Q: What does r2SCAN+rVV10 give for tetragonal RbLi2NbS4 (space group I-42m)?
A: The mean Rb Bader volume is 25.6 Å³, the mean Li Bader volume is 4.3 Å³, the mean Nb Bader volume is 14.1 Å³ and the mean S Bader volume is 36.5 Å³.

Q: What does r2SCAN meta-GGA give for tetragonal KRa4F10 (space group I4/m)?
A: The mean K Bader volume is 20.1 Å³, the mean Ra Bader volume is 27.9 Å³ and the mean F Bader volume is 17.3 Å³.

Task: estimate the r2SCAN meta-GGA result for orthorhombic CsCuSc2S4 (space group Cmcm).
Answer: mean Cs Bader volume 30.6 Å³, mean Cu Bader volume 12.5 Å³, mean Sc Bader volume 10.8 Å³ and mean S Bader volume 27.6 Å³

Q: What does r2SCAN meta-GGA give for Cu3FeS8 (space group R-3)?
A: The mean Cu Bader volume is 10.8 Å³, the mean Fe Bader volume is 9.6 Å³ and the mean S Bader volume is 17.7 Å³.

Q: What does r2SCAN meta-GGA give for tetragonal Ca2TiPd3As4 (space group P-4m2)?
A: The mean Ca Bader volume is 14.1 Å³, the mean Ti Bader volume is 11.8 Å³, the mean Pd Bader volume is 21.0 Å³ and the mean As Bader volume is 22.5 Å³.

Q: What does r2SCAN+U+rVV10 give for trigonal PbCdMnCl6 (space group P-31c)?
A: The mean Pb Bader volume is 24.4 Å³, the mean Cd Bader volume is 15.7 Å³, the mean Mn Bader volume is 11.2 Å³ and the mean Cl Bader volume is 30.4 Å³.

Q: What does r2SCAN meta-GGA give for tetragonal Sc12TiAl3 (space group P4/mmm)?
A: The mean Sc Bader volume is 16.7 Å³, the mean Ti Bader volume is 38.1 Å³ and the mean Al Bader volume is 36.7 Å³.

Q: What does r2SCAN+rVV10 give for Ba2GaAsTe5 (space group Cmc21)?
A: The mean Ba Bader volume is 28.1 Å³, the mean Ga Bader volume is 18.0 Å³, the mean As Bader volume is 21.4 Å³ and the mean Te Bader volume is 42.2 Å³.

Q: What does r2SCAN+rVV10 give for Np(BH4)4 (space group P42/nmc)?
A: The mean Np Bader volume is 17.8 Å³, the mean B Bader volume is 4.1 Å³ and the mean H Bader volume is 10.7 Å³.

Q: What does r2SCAN+rVV10 give for monoclinic C14H12CdN4OS2 (space group C2/c)?
A: The mean Cd Bader volume is 15.6 Å³, the mean C Bader volume is 10.7 Å³, the mean O Bader volume is 13.9 Å³, the mean N Bader volume is 16.4 Å³, the mean H Bader volume is 5.5 Å³ and the mean S Bader volume is 29.3 Å³.

Q: What does r2SCAN meta-GGA give for orthorhombic TlSrInF6 (space group Imma)?
A: The mean Tl Bader volume is 33.4 Å³, the mean Sr Bader volume is 16.9 Å³, the mean In Bader volume is 11.4 Å³ and the mean F Bader volume is 16.6 Å³.

Task: estimate the r2SCAN+rVV10 result for rhombohedral Tl4Pu3TiS8 (space group R-3m).
Answer: mean Tl Bader volume 29.4 Å³, mean Pu Bader volume 20.2 Å³, mean Ti Bader volume 10.7 Å³ and mean S Bader volume 27.2 Å³

Task: estimate the r2SCAN meta-GGA result for orthorhombic YPO (space group Pnma).
Answer: mean Y Bader volume 12.8 Å³, mean P Bader volume 17.3 Å³ and mean O Bader volume 13.5 Å³

Task: estimate the r2SCAN meta-GGA result for orthorhombic Sr3Pt3Zn8 (space group Immm).
Answer: mean Sr Bader volume 19.6 Å³, mean Pt Bader volume 26.1 Å³ and mean Zn Bader volume 18.9 Å³

Q: What does r2SCAN meta-GGA give for Hf2Mo2C3 (space group C2/m)?
A: The mean Hf Bader volume is 12.1 Å³, the mean Mo Bader volume is 15.3 Å³ and the mean C Bader volume is 11.4 Å³.

Q: What does r2SCAN meta-GGA give for MgWPd6 (space group P4/mmm)?
A: The mean Mg Bader volume is 5.5 Å³, the mean W Bader volume is 13.7 Å³ and the mean Pd Bader volume is 16.8 Å³.